crystal & space group & case & method & remark & result \\
\hline
orthorhombic BaSr$_3$SeTe$_3$ & Amm2, #38 & +2% isotropic strain within the (010) plane & DFT-HSE06 & - & cell volume per atom 39 Å3/atom \\
O$_3$SrTi & Imma & - & DFT-PBEsol & doubtful: two programs disagree under PBEsol & median of the energy distribution of optical transitions 5.431 eV \\